DFT results

titanium tungsten boride (TiWB) (space group Cmcm) by r²SCAN (remark: metallic, and in good metals electrons carry most of the heat) => electronic thermal conductivity by Wiedemann Franz at 300 K 57 W/(m K), bulk over shear modulus 1.77, longitudinal sound speed 6.34 km/s, transverse sound speed 3.60 km/s, mean sound speed 4.00 km/s, Debye temperature 516 K, minimum lattice thermal conductivity 1.4 W/(m K)
Ca2RhAuN (space group P4/mmm) by r²SCAN (remark: metallic, and in good metals electrons carry most of the heat) => electronic thermal conductivity by Wiedemann Franz at 300 K 100 W/(m K), bulk over shear modulus 1.92, longitudinal sound speed 4.64 km/s, transverse sound speed 2.57 km/s, mean sound speed 2.86 km/s, Debye temperature 320 K, minimum lattice thermal conductivity 0.77 W/(m K)
La$_3$NiPt$_2$In$_3$ intermetallic (space group P$\bar{6}$2m) by r²SCAN (remark: metallic, and in good metals electrons carry most of the heat) => electronic thermal conductivity by Wiedemann Franz at 300 K 9.4 W/(m K), bulk over shear modulus 2.80, longitudinal sound speed 3.67 km/s, transverse sound speed 1.80 km/s, mean sound speed 2.03 km/s, Debye temperature 211 K, minimum lattice thermal conductivity 0.49 W/(m K)
hafnium titanium oxide (HfTi$_2$O) (space group Cmmm) by r²SCAN (remark: metallic, and in good metals electrons carry most of the heat) => electronic thermal conductivity by Wiedemann Franz at 300 K 32 W/(m K), bulk over shear modulus 1.50, longitudinal sound speed 6.05 km/s, transverse sound speed 3.59 km/s, mean sound speed 3.98 km/s, Debye temperature 486 K, minimum lattice thermal conductivity 1.2 W/(m K)
Er$_3$Ir$_3$Ga$_8$ intermetallic (space group Immm) by r²SCAN (remark: metallic, and in good metals electrons carry most of the heat) => electronic thermal conductivity by Wiedemann Franz at 300 K 11 W/(m K), bulk over shear modulus 1.90, longitudinal sound speed 4.19 km/s, transverse sound speed 2.33 km/s, mean sound speed 2.59 km/s, Debye temperature 297 K, minimum lattice thermal conductivity 0.73 W/(m K)
NaGa$_4$ intermetallic (space group I4/mmm) by r²SCAN (remark: metallic, and in good metals electrons carry most of the heat) => electronic thermal conductivity by Wiedemann Franz at 300 K 54 W/(m K), bulk over shear modulus 1.98, longitudinal sound speed 4.11 km/s, transverse sound speed 2.26 km/s, mean sound speed 2.52 km/s, Debye temperature 278 K, minimum lattice thermal conductivity 0.66 W/(m K)
PtAu$_2$ intermetallic (space group P$\bar{3}$m1) by r²SCAN (remark: metallic, and in good metals electrons carry most of the heat) => electronic thermal conductivity by Wiedemann Franz at 300 K 190 W/(m K), bulk over shear modulus 5.25, longitudinal sound speed 3.50 km/s, transverse sound speed 1.37 km/s, mean sound speed 1.55 km/s, Debye temperature 180 K, minimum lattice thermal conductivity 0.53 W/(m K)
LuIr$_2$ intermetallic (space group Fd$\bar{3}$m) by r²SCAN (remark: metallic, and in good metals electrons carry most of the heat) => electronic thermal conductivity by Wiedemann Franz at 300 K 9.7 W/(m K), bulk over shear modulus 2.23, longitudinal sound speed 4.50 km/s, transverse sound speed 2.38 km/s, mean sound speed 2.66 km/s, Debye temperature 306 K, minimum lattice thermal conductivity 0.77 W/(m K)